Simulation summary

r2SCAN run on amorphous Fe66B24Ta10 (remark: a learned potential made the glass) finished: volumetric mass density = 8.764 g/cc, mean coordination = 11.9, average distance between bonded atoms = 2.492 Å, per-atom formation energy = 0.00404 eV/atom
r²SCAN+rVV10 run on Sb–Te–Se glass (30 at.% Sb, 65 at.% Te and 5 at.% Se) (remark: a learned potential made the glass) finished: volumetric mass density = 5.872 g/cc, tensile modulus = 21.1 GPa, mean coordination = 2.66, average distance between bonded atoms = 2.901 Å, per-atom formation energy = 0.0131 eV/atom